Task: estimate the HSE06 result for the vacancy–sulfur complex (V(Zn)–S(O)) in ZnO (charge -1, spin 1/2, about Cs symmetry, nucleus: S with 3 Zn at 2.30 to 2.31 Å, part of the defect and with the most spin) (remark: this charge is never the stable one; the isotropic part lacks core polarization).
Answer: smallest-magnitude principal value of the ³³S hyperfine tensor 35.2 MHz, ³³S principal hyperfine coupling constant of intermediate magnitude 35.2 MHz and ³³S HFC tensor principal component (largest in magnitude) 203 MHz